{"formula": "α-cristobalite SiO2(101) with 4.9 single silanols per nm²", "case": "band of the antisymmetric Hf-O stretch of OH bonded to Hf (one mode per cell) at the reacting site before the step Hf-O-H* + Ti(OMe)4 → Hf-O-Ti(OMe)3* + MeOH (earlier: HfCl4 binds at O-H and loses Cl as HCl, then H2O replaces the grafted group's Cl with OH, releasing HCl (three times)), 1.6 nm² cell", "xc": "rev-vdW-DF2", "remark": "such values missed their lab check in r2SCAN+rVV10; less sure, as it couples to atoms that were held", "harm. freq. [cm⁻¹]": 534}
{"formula": "wurtzite zinc oxide", "sg": "No. 186", "case": "In–N complex (In_Zn–N_O), charge +1, spin 1/2, about C1 symmetry, nucleus: N with 3 Zn at 1.98 to 2.12 Å and 1 In at 2.07 Å, part of the defect and with the most spin", "xc": "PBEsol on HSE06 geometries", "¹⁴N isotropic hyperfine coupling constant [MHz]": 11.5, "¹⁴N dipolar HFCC A_dip (A∥ = A_iso + 2A_dip) [MHz]": 19.3, "e²Qq/h (¹⁴N) [MHz]": 2.82, "Voronoi atomic spin population ρ [electrons]": 0.425}
{"formula": "clean monoclinic HfO2(-111) surface", "case": "one impact of a neutral 25 eV Xe atom, perpendicular impact on a slab at 0 K, lateral offsets of 0.80 Å from O lying 1.2 Å below the uppermost host atom and 1.59 Å from Hf lying 1.2 Å below it, depth negative above that atom", "xc": "r2SCAN molecular dynamics", "remark": "one trajectory, not a mean", "kinetic energy of the impinging particle at a simulation time of 60.2 fs [eV]": 7.96, "kinetic energy of the impinging particle at a simulation time of 80.1 fs [eV]": 3.93, "kinetic energy of the impinging particle at a simulation time of 163.8 fs [eV]": 2.27, "kinetic energy of the impinging particle at a simulation time of 220.8 fs [eV]": 3.79, "kinetic energy of the impinging particle at a simulation time of 247.8 fs [eV]": 3.99, "kinetic energy of the impinging particle at a simulation time of 301.6 fs [eV]": 4.01}
{"formula": "monoclinic zirconia", "sg": "No. 14", "case": "F–Ga complex (F_O–Ga_Zr), charge -1, spin 1/2, on the O site with 3 Zr at a mean 2.09 Å, about C1 symmetry, nucleus: Ga with 3 O at 1.92 to 2.07 Å, part of the defect and with the most spin", "xc": "hybrid DFT (HSE06)", "remark": "this charge is never the stable one", "⁶⁹Ga quadrupolar coupling constant CQ [MHz]": -22.8, "ηQ": 0.28, "Voronoi atomic spin population ρ [electrons]": 0.493, "s-orbital spin population in the atom's PAW sphere [electrons]": 0.375, "local p-channel spin population (PAW-sphere projection) [electrons]": 0.079, "atomic d spin population ρd (PAW sphere) [electrons]": -0.001}
{"formula": "wurtzite CdSe", "sg": "P63mc", "case": "vanadium (V, which isn't a vacancy) on Cd's site", "xc": "hybrid DFT (HSE06)", "remark": "this method missed its lab check on levels", "FWHM at room temperature of the luminescence from hole capture by a centre of charge 0 [eV]": 0.35}
{"formula": "non-crystalline In–Ga–Zn oxide with [In]:[Ga]:[Zn] = 2:3:1", "case": "In atom (neighbours O at 2.06, 2.13, 2.13 and 2.18 Å; nearest metal Ga at 3.11 Å; 2.47 Å from the defect) at an O vacancy holding one H (charge 0; as H on metal; the missing O was bonded to 2 In and 2 Ga; nearest metals Ga at 2.0 Å, Ga at 2.0 Å, In at 2.5 Å, In at 2.5 Å and In at 3.5 Å)", "xc": "LAK on r2SCAN geometries", "remark": "a learned potential made the glass; this form is never the stable one in HSE06", "s-orbital spin population in the atom's PAW sphere [electrons]": 0.003, "l = 1 projected spin population in the atom's PAW augmentation sphere [electrons]": 0.009, "spin-up minus spin-down d occupation in the atom's PAW sphere [electrons]": 0.007}
{"formula": "the aqueous conversion of [Fe(C2H8N2)2(H2O)2]²⁺ (octahedral, quintet, ligand bound by 4 amine N) to [Fe(C2H8N2)2(H2O)2]²⁺ (octahedral, singlet, ligand bound by 4 amine N)", "case": "ligand, in any protonation state: ethylenediamine", "xc": "ωB97M-V/SMD//B3LYP-D4 with no outer waters", "remark": "not checked against measurements", "Gibbs energy change under standard-state conditions at 25 °C [kJ mol⁻¹]": 48.0}
{"formula": "diffusion of Ta within the plane of the Σ3 (112)/[1-10] symmetric tilt GB of FCC Rh", "xc": "RPBE", "remark": "the same calculation in r2SCAN missed its lab check", "Em of the substitutional Ta–Rh vacancy pair along [1-10] [eV]": 1.13, "Em of the substitutional Ta–Rh vacancy pair along [11-1] [eV]": 1.27, "diffusion barrier of the Ta interstitial or interstitialcy along [1-10] [eV]": 0.70, "diffusion barrier of the Ta interstitial or interstitialcy along [11-1] [eV]": 0.74}
{"formula": "Ga-As bond oxidation in an aqueous medium with Cl2 as the oxidizing agent (GaAs represented by a Ga(OH)2(H2O)-AsH2 cluster)", "case": "3 more waters included explicitly, 1 mol dm⁻³ etchant, oxidation proceeds stepwise", "xc": "LC-ωPBE-D3(BJ)/SMD//B3LYP-D4", "remark": "this method missed its lab check; rough, as its top isn't a saddle; the metal has fewer neighbors than in many solids, so may react far more easily than its film; the metal may hold too few waters; ωB97M-V's barriers on metals are below measured ones", "effective activation Gibbs energy at 25 °C (maximum rise above the lowest preceding minimum, reactants included) [kJ mol⁻¹]": 9.4, "log₁₀(k_TST/s⁻¹) per bond (25 °C, [etchant] = 1 M)": 11.1}
{"formula": "Ag in place of one Ti atom 4.5 Å below the Ti(0001) surface", "xc": "r2SCAN+rVV10 on rescaled rev-vdW-DF2 geometries", "remark": "the same calculation in rev-vdW-DF2 missed its lab check on pure metals; magnetic, but relaxed without spin", "Ag_Ti defect formation energy with chemical potentials from solid Ag and solid Ti [eV]": 0.27}
{"formula": "tungsten disilicide (WSi2)", "sg": "No. 139", "case": "substitutional Si on the W sublattice paired with a single W vacancy", "xc": "r2SCAN + transition-state theory with r2SCAN vibrations", "remark": "this method missed its lab check on diffusion in compounds; a lower path may exist", "log₁₀ of the defect's own diffusivity parallel to c (cm²/s, not multiplied by defect concentration) at 300 °C": -60.5}
{"formula": "SiF2CH3(a) → SiFCH3(a) + F(a) on Ti5Si3(0001)-Si/Ti", "xc": "optB88-vdW//rev-vdW-DF2", "remark": "not checked against measurements; the program warned about an electronic state", "reaction energy with each species adsorbed separately [eV]": -0.76}
{"formula": "gaseous InH3", "case": "name: indium trihydride", "xc": "G0W0@ωB97X-D3(BJ)//ωB97X-D3(BJ)", "remark": "not checked against measurements", "binding energy of occupied level 2 counted down from the HOMO, degenerate levels counted once [eV]": 14.7, "binding energy of occupied level 3 counted down from the HOMO, degenerate levels counted once [eV]": 24.8}
{"formula": "I-terminated Ge(100)-(2×1) (one I per dimer atom)", "case": "etch step (*Ge)2(*GeI)GeI + HCl(g) → (*Ge)2GeICl + *GeHI (HCl breaking the Ge-Ge dimer bond), cell area 1.28 nm²", "xc": "transition-state theory on r2SCAN+rVV10", "remark": "this method missed its lab check on barriers", "log10 reaction rate (s⁻¹ per free site, from gas, 1 Torr, 25 °C)": -31.0, "log10 reaction rate (s⁻¹ per free site, from gas, 1 Torr, 250 °C)": -16.5, "log10 reaction rate (s⁻¹ per free site, from gas, 1 Torr, 600 °C)": -8.7, "log10 k (k in s⁻¹, reaction from the adsorbed state, 25 °C)": -25.7, "log10 k (k in s⁻¹, reaction from the adsorbed state, 250 °C)": -10.1}
{"formula": "pristine Al(110) after an uptake of 2.2 Br atoms nm⁻²", "case": "recoil ejection of AlBr from the surface, outward momentum normal to the surface imparted to the entire AlBr moiety, attached via 7 Al–Al bonds with its Al lying 2.31 Å beneath the topmost atom, 0.90 nm² simulation cell, 0 K", "xc": "PBEsol on r2SCAN geometries", "remark": "the same calculation in r2SCAN missed its lab check on differences between elements' cohesive energies", "energy to remove a neutral AlBr fragment to infinity without any relaxation [eV]": 2.52}
{"formula": "reaction Hf(MeCp)2(NH2)* → Hf(MeCp)2* + NH2* on Hf/N-terminated HfN(100)", "xc": "r2SCAN+rVV10//rev-vdW-DF2", "remark": "the same calculation in rev-vdW-DF2 missed its lab check", "activation barrier relative to the adsorbed reactant [eV]": 1.05}
{"formula": "4H-silicon carbide", "case": "As interstitial defect (As_i), 4H polytype, neutral, 1 unpaired electron, direction-averaged", "xc": "HSE06 (partly with r2SCAN force constants) + T-matrix and Boltzmann transport", "remark": "the same calculation in r2SCAN missed its lab check; leaves out scattering by the defect's spin or reorientation; from a small supercell, whose images affect the defect strongly", "lattice heat conductivity for 1 × 10¹⁷ defects per cubic centimetre at room temperature [W/(m K)]": 466, "κ_lat(300 K) at a defect concentration of 1×10¹⁸ cm⁻³ [W/(m K)]": 431, "κL at room temperature with 1 × 10¹⁹ defects/cm³ [W/(m K)]": 305, "kph (300 K, defect conc. 1e20 cm⁻³) [W/(m K)]": 145}
{"formula": "w-aluminum nitride", "case": "Ga–Hf complex (Ga_Al–Hf_Al), charge 0, spin 1/2, about C1 symmetry, nucleus: N with 4 Al at 1.87 to 1.90 Å, 3.56 Å from the atom with the most spin", "xc": "PBEsol on HSE06 geometries", "¹⁴N isotropic hyperfine coupling constant [MHz]": 28.3, "¹⁴N dipolar HFCC A_dip (A∥ = A_iso + 2A_dip) [MHz]": 1.44, "Voronoi atomic spin population ρ [electrons]": 0.045}
{"formula": "hydroxylated β-Ga2O3(010) (5.8 terminal OH/nm², 5.8 bridging OH/nm²)", "case": "C atom (in C4H10Ga; bonded to 3 H and C; C-C 1.53 Å) of the adsorbed product of the step O-H* + GaEt3 → O-GaEt2* + C2H6, at a coverage of 0.73/nm²", "xc": "r2SCAN on r2SCAN+rVV10 geometries", "remark": "the product may have lower forms", "ground-state QTAIM charge of C [e]": 0.00, "Bader charge on core-ionised C, counting the hole's positive charge [e]": -1.09, "adsorbate's uptake of Bader electrons in response to core ionisation (overstates the charge transfer)": 0.11}
{"formula": "reaction Ti(Cp)* + H* → Ti* + CpH* on Si/Ti-terminated C54-TiSi2(131) (axes a < b < c)", "xc": "rev-vdW-DF2", "remark": "this method puts whole depositions too far uphill", "reaction energy with each species adsorbed separately [eV]": 1.49}
{"formula": "bare NiSi (010) substrate (Pnma axes, b < a, c)", "case": "C atom (bonded to H and 2 C, and to Ni of the surface) of intact adsorbed CpH, at a coverage of 0.89/nm²", "xc": "RPBE ΔSCF on r2SCAN+rVV10 geometries", "remark": "not checked against measurements; the thin slab distorts; the surface is metastable, as it has a lower form", "core-level C 1s binding-energy shift (relative to C bonded to H and 2 C in gaseous CpH, 1.35 and 1.46 Å from its heavy neighbours, after adding the adsorbate-free surface's work function) [eV]": -1.45}
{"formula": "α-alumina", "sg": "No. 167", "case": "Hf on the Al site (Hf_Al), q = -1, defect density 1×10²⁰ cm⁻³, without phonon-carrier scattering", "xc": "PBEsol (partly with r2SCAN force constants) + T-matrix and Boltzmann transport", "remark": "the same calculation in r2SCAN missed its lab check on dopants that give free carriers; the defect's scattering is probably a little low; may not be converged in the phonon mesh", "lattice thermal conductivity perpendicular to the c axis at room temperature [W/(m K)]": 21.8, "lattice thermal conductivity along the c axis at room temperature [W/(m K)]": 22.1}
{"formula": "diamond cubic silicon", "case": "substitutional Ni atom (Ni_Si), defect charge -1, spin moment 1 μB, phonon-electron scattering not included", "xc": "HSE06 (partly with r2SCAN force constants) + T-matrix and Boltzmann transport", "remark": "the same calculation in r2SCAN missed its lab check on dopants that give free carriers; leaves out scattering by the defect's spin or reorientation; rough, as its electronic state depends on the k-points", "defect density threshold for 10% suppression of κph at room temperature [cm⁻³]": 6.1e+17, "defect density threshold for 50% suppression of κph at room temperature [cm⁻³]": 1.4e+19}
{"formula": "β-Si3N4(0001) with NH2 and NH coverages of 6.0 and 6.0 nm⁻²", "case": "band of the Si-N stretch of NH2 bonded to Si (2 modes per cell) at the reacting site after the step N-H* + HfCp(NMe2)3 → N-Hf(C5H5)(NMe2)2* + HNMe2, 1.5 nm² surface cell", "xc": "DFT (PBEsol)", "remark": "the product may have lower forms", "d_avg of the bonds involved in the stretching mode [angstrom]": 1.727}